First-principles data

- BaZn [P4/mmm, #123]: PBEsol electron-phonon mass enhancement parameter λ 0.531, mean free path of electrons at room temperature 5.631 nm
- Ti2TaCN2 [Imm2, #44]: r2SCAN electron-phonon mass enhancement parameter λ 0.629, mean free path of electrons at room temperature 4.467 nm
- PdCuS2 [Pmna, #53], fixed PtCuS2 cell: PBEsol electron-phonon mass enhancement parameter λ 0.233, mean free path of electrons at room temperature 8.831 nm
- HfNbWAl9 [Fmm2, #42]: r2SCAN (remark: doubtful) electron-phonon mass enhancement parameter λ 0.096, mean free path of electrons at room temperature 21.68 nm
- W3Mo [Pm-3n]: r2SCAN electron-phonon mass enhancement parameter λ 0.254, mean free path of electrons at room temperature 11.71 nm
- Cu7Ge [Fm-3m, #225], +2.25% [110]/[001] shear strain: r2SCAN electron-phonon mass enhancement parameter λ 0.208, mean free path of electrons at room temperature 19.22 nm
- Sc3S4 [I4/mmm, #139], +1.6% equibiaxial strain in (100), other strain components zero: r2SCAN electron-phonon mass enhancement parameter λ 0.280, mean free path of electrons at room temperature 8.017 nm
- HfTaTi2N2 [Pm]: r2SCAN electron-phonon mass enhancement parameter λ 0.418, mean free path of electrons at room temperature 4.140 nm